Simulation summary

compound, symmetry, system, method, remark, result, measured
wolframite-type ScNbO4, P2/c, "Li substituting for Sc, 1 in 8", HSE06, -, unit-cell edge length a 4.790 Å; b 5.726 Å; length of lattice vector c 5.118 Å; ⟨d⟩ from the doped site to its 6 NNs 2.175 Å; per-atom volume change ΔV/V0 1.182 %, -
TiCu2Al, Fm-3m, "iron on the titanium site, substituted fraction x = 1/8", HSE06, -, electronic density of states near the Fermi level (within about 0.4 eV) 0.294 states/eV per atom; spin polarization near EF 3.15 %; net μ_spin per cell 5.062 μB; largest local magnetic moment (spin contribution) 3.373 μB, -
HfZr3NbN5, I4mm, "fluorine on the nitrogen site (next to 4 Hf, 1 Nb and 1 Zr), substituted fraction x = 1/25", r²SCAN, doubtful, ΔE_sub 0.03 eV, -
MoTe2, P-6m2, "sheet, 2 layers", rVV10, -, IP 5.00 eV, "MoTe2 (P63/mmc): ionisation energy 4.9 eV ((0001) face, photoemission)"
Sr2In2Bi2As, C2/m, "neutral arsenic vacancy defect, pure-element reservoirs, 28-atom supercell", HSE06, doubtful: it includes the strain energy of another functional's geometry, defect formation energy 1.85 eV, -
zinc blende magnesium selenide, F-43m, -, r²SCAN50, -, calculated largest energy gap near the Fermi level 6.368 eV; calculated HOMO-LUMO gap 6.368 eV, band gap 4.0 eV (zincblende)
KRbCa2As2, P4mm, -, HSE06, -, optical transition energy (median) 4.638 eV, -
Pd2CuSn4, C2/m, -, HSE12s, -, calculated energy gap 0.00 eV, -
IrPTe(010), Pmn2_1, t_film = 9.8 Å, SevenNet-l3i5 (machine-learned potential), -, γ_surf 0.98 J m⁻², -
Mg2ZrIr3(010), Cmmm, t_film = 20.1 Å, HSE06, -, workfunction 4.41 eV, -
GeSi3, Cmme, -, BLYP, -, calculated energy gap 0.26 eV, -
GaAl4AsSb4(11-20), R3m, t_film = 8.6 Å, HISS, -, IP 5.54 eV, -
CsRbPbCd2Se4, Cm, -, r²SCAN, -, "hole effective mass (harmonic mean over directions) 1.122 m_0; energy of mixing ΔE_mix (reference states: Rb2PbCd2Se4 and Cs2PbCd2Se4, both in space group C2/m) 2.143 meV/atom", -
K2Cu4Nb2TeSe7, P1, mid pair, HSEsol, -, calculated largest energy gap near the Fermi level 2.207 eV; calculated HOMO-LUMO gap 2.207 eV, -
copper(II) sulfate (CuSO4), P-42c, "(101) surface, t_film = 3.9 Å", PBEsol, -, largest local magnetic moment (spin contribution) 0.553 μB, -
PtNi3(100), I4/mmm, t_film = 3.6 Å, HSEsol, "doubtful: the cells may be in different spin or electronic states, so their differences needn't come from the stated change", workfunction 4.91 eV, -
CrFe3Ir4, I4/mmm, -, PBEsol, doubtful, c13 166.4 GPa; c33 415.5 GPa; c44 207.2 GPa; largest local magnetic moment (spin contribution) 2.156 μB; Poisson's ratio (Hill) 0.220; polycrystalline longitudinal sound velocity 5.418 km s⁻¹, -
CaCo4P2, P4_2/mnm, "yttrium on the calcium site, substituted fraction x = 1/4", r²SCAN, -, electronic density of states near the Fermi level (within about 0.4 eV) 0.868 states/eV per atom, -
Mn4CuS8, F-43m, -, PBEsol, not the ground state, average volume per atom 14.8 Å³/atom, -
YHfIr2, P4/mmm, -, r²SCAN, -, calculated energy gap 0.00 eV, -
WPt2Cu, P4/mmm, -, r²SCAN, -, electronic density of states near the Fermi level (within about 0.2 eV) 0.426 states/eV per atom; ⟨vF⟩ 6.134 10⁵ m/s, -
Hf3SSeTe4, P3m1, "neutral tellurium vacancy defect (site 3 of 4), 36-atom host supercell", r²SCAN+D3(BJ), -, average outward breathing displacement of the defect's nearest neighbours -0.001 Å; maximum displacement of a host atom from its unrelaxed position 0.041 Å, -
Ni4AgIn, F-43m, "Co substituting for Ni, 1 in 16", BEEF-vdW, -, electronic density of states near the Fermi level (within about 0.4 eV) 1.010 states/eV per atom; spin polarization near EF -10.26 %; net μ_spin per cell 2.381 μB; largest local magnetic moment (spin contribution) 1.351 μB, -
HfTiSSe3, -, "neutral sulfur vacancy defect in a sheet, 36-atom host supercell", HSE06, -, calculated largest energy gap near the Fermi level 0.966 eV; calculated HOMO-LUMO gap 0.150 eV, -